Simulation summary

a free-standing (111) film of 5 cation layers cut from polar orthorhombic (Pca21) HfO2, polar axis c, with 2 × (OH⁻ added on the positive face and H⁺ added on the negative face) per 45 Å² cell
functional: r2SCAN+rVV10
remark: not checked against measurements
cation layer 1–2 spacing (numbering from the +P face): 2.915 angstrom
cation layer 2–3 spacing (numbering from the +P face): 2.861 angstrom
cation layer 3–4 spacing (numbering from the +P face): 2.865 angstrom
cation layer 4–5 spacing (numbering from the +P face): 2.918 angstrom

m-Hf0.5Zr0.5O2 (-111) slab in vacuum (P21/c, 6 cation layers), alternately stacked hafnium and zirconium planes, uncoated
functional: r2SCAN+rVV10
remark: not checked against measurements
cation layer 1–2 spacing (surface layer = 1, avg. of both sides): 3.162 angstrom
cation layer 2–3 spacing (surface layer = 1, avg. of both sides): 3.149 angstrom
cation layer 3–4 spacing (surface layer = 1, avg. of both sides): 3.150 angstrom